DFT results

We ran DFT (PBEsol) on an Al atom occupying a Si lattice site (AlSi) (3-fold site) in orthorhombic Si$_2$CGe (space group Pmn2$_1$) (x_Al = 6.25%) and found that its electronic density of states near the Fermi level (within about 0.4 eV) is 0.113 states/eV per atom.

We ran AM05 on a neutral Co-on-B antisite defect (CoB) in hexagonal YCo$_3$B$_2$ (space group P6/mmm) (36-atom cell, chemical potentials of the pure elements) (remark: doubtful: it includes the strain energy of another functional's geometry) and found that its energy of formation is 2.19 eV.

When the AlB2-type TiB$_2$(11$\bar{2}$0) surface (space group P6/mmm) (6.0 Å thick layer) is calculated with SevenNet-0 (machine-learned potential), the E$_{surf}$ is 3.39 J/m2.

We ran WC on the β-MoB(001) surface (space group Cmcm) (6.1 Å thick layer) (remark: doubtful: it includes the strain energy of another functional's geometry) and found that its E$_{surf}$ is 3.76 J/m2.

We ran DFT (PBEsol) on the orthorhombic Ru$_3$Rh(010) surface (space group Pmmn) (6.5 Å thick layer) (remark: doubtful: it includes the strain energy of another functional's geometry) and found that its E$_{surf}$ is 2.89 J/m2.

We ran DFT (PBEsol) on Li2CS3 (space group C2/c) and found that its mean nearest-neighbour distance of S is 1.712 Å.

When orthorhombic PtSi is calculated with DFT (PBE), the electronic density of states near the Fermi level (within about 0.4 eV) is 0.255 states/eV per atom.

When a neutral missing Sb atom (VSb) in trigonal SrZn$_2$Sb$_2$ (space group P$\bar{3}$m1) (30-atom cell, chemical potentials of the pure elements) is calculated with DFT (r2SCAN) (remark: doubtful: it includes the strain energy of another functional's geometry), the energy of formation is 2.49 eV.

We ran PET-OMat-S (machine-learned potential) on the 9R-ZnS(11$\bar{2}$0) surface (7.7 Å thick layer) and found that its E$_{surf}$ is 0.38 J/m2.

We ran DFT (PBEsol) on a neutral O vacancy (next to 1 Al, 2 Ga and 1 Mg) in MgGaAlO4 (space group Imma) (28-atom cell, from the pure elements) and found that its energy of formation is 5.71 eV.

We ran LAK on SnGeSi4 (space group Cm) (remark: doubtful: it includes the strain energy of another functional's geometry) and found that its ΔE$_f$ is 0.23 eV/atom.

We ran DFT (PBE) on a neutral Si-on-C antisite defect (SiC) (site 1 of 2) in trigonal Si$_6$GeC$_5$ (space group P31m) (36 atoms/cell) and found that its calculated largest spacing between adjacent energy levels near the Fermi level is 0.860 eV and its calculated electronic gap between occupied and empty levels is 0.860 eV.

We ran DFT-LDA on an isolated sheet of rhombohedral BiSbSeTe$_2$ (space group R3m) (2 ML) and found that its calculated energy band gap is 0.42 eV.

When a Sn atom occupying an Al lattice site (SnAl) in rhombohedral In$_2$GaAlO$_6$ (space group R3) (1/4 substitution) is calculated with DFT (PBE), the calculated largest spacing between adjacent energy levels near the Fermi level is 1.407 eV and the calculated electronic gap between occupied and empty levels is 0.000 eV.

When an isolated sheet of MoTe$_2$ is calculated with SCAN, the electron affinity χ is 3.74 eV.

We ran DFT (r2SCAN) on the antifluorite Li$_2$Se(111) surface (13.7 Å thick layer) and found that its electron affinity χ is 1.03 eV.